Simulation summary

GGA-PBEsol gives antiperovskite Ti3InC a ratio of the highest to the lowest resistivity by direction of 1.00, a phonon-limited resistivity at 300 K along the best direction of 39.90 μΩ cm, a resistivity at 300 K of a square wire 8 nm wide of 61.6 μΩ cm, a Drude lifetime of the electrons at 300 K of 15.3 fs, a plasma energy in PBEsol of 2.83 eV and a phonon-limited resistivity at 77 K by Ziman's formula of 4.82 μΩ cm.